Calculations on a Cd dopant on a Mn site (Cd_Mn) in orthorhombic perovskite LaMnO3 (substituted fraction x = 1/8) with r2SCAN+rVV10 yield a net μ_spin per cell of 27 Bohr magnetons and a largest atomic spin magnetic moment of 3.802 Bohr magnetons.
Calculations on a Cl dopant on a S site (Cl_S) (site 5 of 10) in AgInS5Zn3 (#1) (substituted fraction x = 1/20) with r2SCAN+D3(BJ)-ATM yield a net μ_spin per cell of 1 Bohr magnetons and a largest atomic spin magnetic moment of 0.244 Bohr magnetons.
Calculations on a neutral Mg antisite on the In site (Mg_In) (site 1 of 2) in In2Mg3O8Sn (#8) (28-atom simulation cell) with TM yield a net μ_spin per cell of 1 Bohr magnetons and a largest atomic spin magnetic moment of 0.160 Bohr magnetons.
With r2SCAN, we obtain for Fe substituting for Ni in YNi4In (F-43m) (1 in 16) (remark: doubtful) a net μ_spin per cell of 4.245 Bohr magnetons.
Calculations on an Ag dopant on a Sn site (Ag_Sn) in perovskite BaO3Sn (substituted fraction x = 1/7) with optB88-vdW (remark: doubtful) yield a net μ_spin per cell of 0.006 Bohr magnetons and a largest atomic spin magnetic moment of 0.002 Bohr magnetons.
Calculations on a neutral Na-site vacancy (V_Na) in AgF4Na (#140) (24-atom simulation cell) with TM yield a net μ_spin per cell of 0.972 Bohr magnetons and a largest atomic spin magnetic moment of 0.100 Bohr magnetons.
Calculations on a Ta dopant on a Cu site (Ta_Cu) in wurtz-stannite CdCu2S4Si (substituted fraction x = 1/8) with r2SCAN+rVV10 yield a net μ_spin per cell of 1.926 Bohr magnetons and a largest atomic spin magnetic moment of 0.758 Bohr magnetons.
Calculations on a Mg dopant on a Sc site (Mg_Sc) (site 2 of 2) in GaN4Sc2Y (#6) (substituted fraction x = 1/8) with AM05 (remark: doubtful) yield a net μ_spin per cell of 0.411 Bohr magnetons and a largest atomic spin magnetic moment of 0.057 Bohr magnetons.
With PBEsol, we obtain for a neutral S antisite on the Ag site (S_Ag) in AgAsNa2S4 (#82) (32-atom simulation cell) a net μ_spin per cell of 0.999 Bohr magnetons and a largest atomic spin magnetic moment of 0.147 Bohr magnetons.
With LDA, we obtain for a Sn dopant on a P site (Sn_P) in LiO4PZn (#82) (substituted fraction x = 1/5) a net μ_spin per cell of 1 Bohr magnetons and a largest atomic spin magnetic moment of 0.189 Bohr magnetons.
Calculations on O substituting for H in Cs2LiMnH6 (P-3m1) (16.7% O) with rSCAN yield a net μ_spin per cell of 3 Bohr magnetons and a largest atomic spin magnetic moment of 2.787 Bohr magnetons.
With r2SCAN, we obtain for an Ag dopant on a Cd site (Ag_Cd) in CdCs4Pb2Zn (#12) (substituted fraction x = 1/4) a net μ_spin per cell of 1 Bohr magnetons and a largest atomic spin magnetic moment of 0.086 Bohr magnetons.
Calculations on a Ta dopant on a Fe site (Ta_Fe) in R-phase BiFeO3 (substituted fraction x = 1/6) with SCAN (remark: doubtful: the moment doesn't fit the electron count, so bands are partly filled on this k-mesh) yield a net μ_spin per cell of 3.843 Bohr magnetons and a largest atomic spin magnetic moment of 3.926 Bohr magnetons.
Calculations on a Sb dopant on a Te site (Sb_Te) (next to 1 Ga and 2 In) in a sheet of Ga4In2S3Te3 (with 16.7% antimony) with LDA (remark: doubtful) yield a net μ_spin per cell of 0.254 Bohr magnetons and a largest atomic spin magnetic moment of 0.024 Bohr magnetons.
Calculations on a neutral Fe-site vacancy (V_Fe) in ClFeO2Sr (#12) (30-atom simulation cell) with r2SCAN (remark: not the ground state) yield a net μ_spin per cell of 22 Bohr magnetons and a largest atomic spin magnetic moment of 3.819 Bohr magnetons.
Calculations on a neutral F-site vacancy (v_F) in F6ScV (#225) (32-atom simulation cell) with r2SCAN yield a net μ_spin per cell of 9 Bohr magnetons and a largest atomic spin magnetic moment of 1.960 Bohr magnetons.
With PBEsol, we obtain for a Pb dopant on a Na site (Pb_Na) in HgNa2Se2 (#139) (substituted fraction x = 1/10) a net μ_spin per cell of 0.926 Bohr magnetons and a largest atomic spin magnetic moment of 0.091 Bohr magnetons.
Calculations on a P dopant on a S site (P_S) in Au3CsS2 (#164) (substituted fraction x = 1/12) with r2SCAN+D3(BJ)-ATM (remark: doubtful: it relaxed to a cell whose proportions differ from the given one's by over 8%) yield a net μ_spin per cell of 1 Bohr magnetons and a largest atomic spin magnetic moment of 0.289 Bohr magnetons.
With r2SCAN+rVV10, we obtain for a neutral La-site vacancy (V_La) in KLaO6Ti2 (#44) (40-atom simulation cell) a net μ_spin per cell of 3 Bohr magnetons and a largest atomic spin magnetic moment of 0.209 Bohr magnetons.
Calculations on a Re dopant on a Nb site (Re_Nb) (6-fold site) in hexagonal perovskite Ba5Nb4O15 (substituted fraction x = 1/4) with vdW-DF-cx (remark: doubtful: the moment doesn't fit the electron count, so bands are partly filled on this k-mesh) yield a net μ_spin per cell of 1.6 Bohr magnetons and a largest atomic spin magnetic moment of 0.936 Bohr magnetons.
With r2SCAN, we obtain for a neutral B-site vacancy (V_B) (site 2 of 5) in AlB5Ga2N8 (#6) (32-atom simulation cell) a net μ_spin per cell of 1 Bohr magnetons and a largest atomic spin magnetic moment of 0.434 Bohr magnetons.
Calculations on a Cd dopant on a Li site (Cd_Li) (site 2 of 2) in CaCl6Li2Pb (#146) (substituted fraction x = 1/8) with PBEsol yield a net μ_spin per cell of 1 Bohr magnetons and a largest atomic spin magnetic moment of 0.252 Bohr magnetons.
With MS-PBEl, we obtain for a Hg dopant on a Na site (Hg_Na) in rhombohedral NaNbO3 (#161) (substituted fraction x = 1/8) a net μ_spin per cell of 0.999 Bohr magnetons and a largest atomic spin magnetic moment of 0.444 Bohr magnetons.
Calculations on a Mg dopant on a Pb site (Mg_Pb) in pyrite-type O2Pb (with 12.5% magnesium) with r2SCAN yield a net μ_spin per cell of 2.031 Bohr magnetons and a largest atomic spin magnetic moment of 0.288 Bohr magnetons.
With LDA, we obtain for a neutral Cd-site vacancy (V_Cd) (site 2 of 4) in Cd2STe (#8) (32-atom simulation cell) a net μ_spin per cell of 0.028 Bohr magnetons and a largest atomic spin magnetic moment of 0.003 Bohr magnetons.
Calculations on W substituting for Nb in ZrNbMn2 (Fm-3m) (1 in 8) with BEEF-vdW (remark: doubtful) yield a net μ_spin per cell of 2.674 Bohr magnetons.
Calculations on a neutral Al vacancy in YMnAlS4 (Imma) (28-atom cell) with HSE06 (remark: not the ground state) yield a net μ_spin per cell of 17 Bohr magnetons and a largest atomic spin magnetic moment of 4.161 Bohr magnetons.
With PBEsol, we obtain for NbGa5Se9 (P1) (middle pair) a net μ_spin per cell of 3.996 Bohr magnetons, a largest atomic spin magnetic moment of 1.053 Bohr magnetons and a pair association energy (negative favors association) of 0.006 eV.
With r2SCAN+D3(BJ)-ATM, we obtain for a Cl dopant on an O site (Cl_O) in CuOSSc (#166) (substituted fraction x = 1/8) a net μ_spin per cell of 1 Bohr magnetons and a largest atomic spin magnetic moment of 0.133 Bohr magnetons.
With r2SCAN, we obtain for a Cl dopant on a Ge site (Cl_Ge) in FeSi-type GeRu (with 12.5% chlorine) a net μ_spin per cell of 1 Bohr magnetons and a largest atomic spin magnetic moment of 0.202 Bohr magnetons.
Calculations on a W dopant on a Cu site (W_Cu) in chalcostibite CuS2Sb (substituted fraction x = 1/8) with HSE06 yield a net μ_spin per cell of 1 Bohr magnetons and a largest atomic spin magnetic moment of 0.595 Bohr magnetons.
Calculations on a N dopant on an O site (N_O) (site 2 of 2) in ClH2LuO2 (#62) (with 12.5% nitrogen) with r2SCAN+D3(BJ) yield a net μ_spin per cell of 1 Bohr magnetons.